First-principles data

formula	case	theory	remark	result
extra O atom at an interstitial site near the amorphous SiO2/amorphous InGaZnO4 interface	4.7 Å inside amorphous InGaZnO4 from interface 1, 1×Ga + 1×In + 1×O bonding in charge state +2, 2×Ga + 2×In in charge state -2	HSE06	one site in one model; a metastable level; the glass itself may hold the carrier; the defect moves or rebonds away from this site; its depth differs with its charge; this method missed its lab check	(+1/0) charge transition level above the VBM of amorphous InGaZnO4 0.86 eV; thermodynamic transition level (+1/0), energy below the conduction band minimum of amorphous InGaZnO4 1.76 eV; (+1/0) charge transition level above the VBM of amorphous SiO2 1.22 eV; thermodynamic transition level (+1/0), energy below the conduction band minimum of amorphous SiO2 6.26 eV
N_O point defect close to the interface of amorphous Al2O3 on amorphous InGaZnO4	interface 2, depth 5.2 Å into a-Al2O3, 3 aluminum neighbors	HSE06	one site in one model; a metastable level; includes a wider rearrangement of the stack; not converged with the cell's size; an unsure charge correction; this method missed its lab check	(+3/+2) charge transition level above the VBM of amorphous InGaZnO4 1.80 eV; thermodynamic transition level (+3/+2), energy below the conduction band minimum of amorphous InGaZnO4 0.82 eV; (+3/+2) charge transition level above the VBM of amorphous Al2O3 1.49 eV; thermodynamic transition level (+3/+2), energy below the conduction band minimum of amorphous Al2O3 3.95 eV